Simulation summary

formula  space group  case  observed  method  remark  result
AlInN3Y  P-3m1  P-3m1 configuration, 33% heteroatomic pairs  -  PBE  -  harmonic mean of the directional hole effective masses 0.651 m_0; GH 82.28 GPa; Hill-averaged Young's modulus 213.6 GPa; maximum zone-centre vibrational frequency of the computational cell 637.4 cm-1; energy relative to the P3m1 ordering 2.540 meV atom⁻¹; Voigt-Reuss-Hill Poisson ratio ν_VRH 0.298
Al2CS  R3m  -  -  r2SCAN  -  harmonic mean of the directional hole effective masses 0.477 m_0
γ-GaSe  R3m  +2% biaxial (0001) strain at constant perpendicular cell length  GaSe (phase not stated): hole mass 0.5 m_e (density-of-states, approximate value, p-type, Hall constant)  r2SCAN  -  harmonic mean of the directional hole effective masses 0.299 m_0
GeN2OSi  Cc  -  -  r2SCAN  doubtful  harmonic mean of the directional hole effective masses 5.184 m_0
gamma-O8P2Zn3  -  +2% [010] uniaxial strain  -  LDA  -  harmonic mean of the directional hole effective masses 2.232 m_0
CdIn2Se4  Aem2  -  -  PBE  doubtful  harmonic mean of the directional hole effective masses 0.625 m_0
ScGaN2  P3m1  +1% biaxial strain in the (11-20) plane  -  PBE  doubtful  harmonic mean of the directional hole effective masses 2.608 m_0
BiO4Sb  Cmmm  -  -  PBE  -  harmonic mean of the directional hole effective masses 0.704 m_0
MgCd2P2  P-3m1  at 6 GPa  -  PBEsol  -  harmonic mean of the directional hole effective masses 0.360 m_0
PbCd3Se2Te2  Cm  -  -  PBEsol  -  harmonic mean of the directional hole effective masses 0.513 m_0
CrSi2  P6422  +2.4% uniaxial strain along [0001]  unstrained CrSi2 (C40, P6222): hole mass 3.2 m_e (density-of-states)  rSCAN  -  harmonic mean of the directional hole effective masses 1.211 m_0; energy difference ΔE with respect to the unstrained lattice 7.413 meV atom⁻¹; uniaxial stress σ (positive in tension) 8.499 GPa
Na5InS4  P21/m  -  -  PBEsol  -  harmonic mean of the directional hole effective masses 0.638 m_0
Al3AsP2  Pmm2  +2.4% [001]/[100] shear strain  -  PBEsol  -  harmonic mean of the directional hole effective masses 0.306 m_0
Cd4Mg2Se3Te3  P3m1  keeping the Mg2Zn4Se3Te3 lattice  -  PBEsol  -  harmonic mean of the directional hole effective masses 0.273 m_0
B6N5Sb  R32  -  -  LDA  -  harmonic mean of the directional hole effective masses 0.311 m_0
KAgO  I4/mmm  +3% shear strain between [110] and [001]  -  r2SCAN  doubtful  harmonic mean of the directional hole effective masses 3.249 m_0
CuLaSTe  P2_1/c  under biaxial strain of -0.75% in the (010) plane  -  r2SCAN  -  harmonic mean of the directional hole effective masses 0.348 m_0; energy difference ΔE with respect to the unstrained lattice 1.140 meV atom⁻¹; mean in-plane stress (negative in compression) -0.871 GPa
HfO8Zr3  P-4m2  +0.8% [110] uniaxial strain  -  PBEsol  doubtful  harmonic mean of the directional hole effective masses 1.470 m_0
Mo2SSe3  -  sheet  -  RPBE  -  harmonic mean of the directional hole effective masses 0.638 m_0
Sn3GeSSe7  -  sheet, +2% biaxial strain in its plane  -  PBEsol  -  harmonic mean of the directional hole effective masses 0.354 m_0; energy difference ΔE with respect to the unstrained lattice 7.772 meV atom⁻¹; mean in-plane 2D stress (positive = tensile) 1.573 N/m
1:2 ordered perovskite Ba3MgNb2O9  -  -3.6% [0001] uniaxial strain  -  LDA  -  harmonic mean of the directional hole effective masses 1.254 m_0
SrBaH4  P4/mmm  -  -  PBE  -  harmonic mean of the directional hole effective masses 0.381 m_0
CdMgSSe  P3m1  +0.5% [1-100] uniaxial strain  -  PBE+D4  -  harmonic mean of the directional hole effective masses 0.422 m_0
In2Ga3P5  C2  -  -  PBE+D3  -  harmonic mean of the directional hole effective masses 0.173 m_0
Al5InN6  P31m  -  -  optB88-vdW  doubtful  harmonic mean of the directional hole effective masses 0.709 m_0
Au2Br3Rb  Cmcm  -  -  PBE  doubtful  harmonic mean of the directional hole effective masses 0.959 m_0
HfO6PbSr2  Pmm2  -  -  SCAN  doubtful  harmonic mean of the directional hole effective masses 1.296 m_0
2H-AgGaO2  -  under biaxial strain of -3.6% in the (0001) plane  -  PBE  -  harmonic mean of the directional hole effective masses 1.235 m_0; energy difference ΔE with respect to the unstrained lattice 31.36 meV atom⁻¹; mean in-plane stress (negative in compression) -11.73 GPa
HfTiO4  Pmc21  +1.5% biaxial strain in the (100) plane  -  r2SCAN+D3(BJ)-ATM  -  harmonic mean of the directional hole effective masses 3.411 m_0
AlLuO8Ta2  P2  -  -  r2SCAN  -  harmonic mean of the directional hole effective masses 1.905 m_0
MoSSe  -  two-dimensional crystal  -  GFN1-xTB (tight binding)  -  harmonic mean of the directional hole effective masses 1.582 m_0
O4SiSn  I4_1md  -  -  LDA  -  harmonic mean of the directional hole effective masses 1.332 m_0; GH 103.9 GPa; Hill-averaged Young's modulus 271.6 GPa; elastic tensor component C11 449.6 GPa; elastic tensor component C12 20.52 GPa; elastic tensor component C13 167.5 GPa